First-principles data

Task: estimate the optB88-vdW//rev-vdW-DF2 result for adsorbed Ru(PF3)2 on the mixed Ru/Si-terminated (110) surface of CsCl-type RuSi with a precoverage of 14.4 Si atoms per nm² (0.97 nm² cell) (remark: the same calculation in rev-vdW-DF2 missed its lab check on clean surfaces; the surface itself rearranges; the layer rearranges into a higher form than its reference, and a lower one may exist).
Answer: formation energy (reference phases: Ru(s), HF(g), PH3(g), H2(g)) -6.10 eV and adsorption energy difference from the bare surface (positive if weaker) -1.26 eV

Task: estimate the rev-vdW-DF2 result for NiI adsorbed on Al-terminated Ni2Al3(10-11) (remark: this method missed its lab check).
Answer: formation energy relative to Ni(s), HI(g) and H2(g) -2.54 eV

Q: What does HSE06 hybrid DFT give for Ga vacancy (V_Ga) near the heterojunction of pseudomorphic Al0.25Ga0.75N with GaN(0001) (1.0 Å into the Al0.25Ga0.75N from interface 2, the N face, (000-1), of GaN against Al0.25Ga0.75N, at a site bonded to 4 N, Fermi level at the VBM of GaN, against α-Ga) (remark: one site in one model; the defect moves or rebonds away from this site; a hybrid's energy for a metal is a doubtful reference; not checked against measurements)?
A: The E^f (q = +4) is 5.56 eV and the E^f (q = +2) is 6.60 eV.

Task: estimate the optB88-vdW//rev-vdW-DF2 result for Al(CH3CH(CH2)CH3)I adsorbed on Al-terminated D023-ZrAl3(110) (remark: the same calculation in rev-vdW-DF2 missed its lab check).
Answer: formation energy (reference phases: Al(s), CH4(g), HI(g), H2(g)) -0.12 eV